Computed values

lithium hexafluorotantalate (LiTaF$_6$) [C2/m, No. 12], in the LiVF$_6$ lattice
functional: hybrid DFT (HSE06)
theoretical minimum direct band gap: 8.536 eV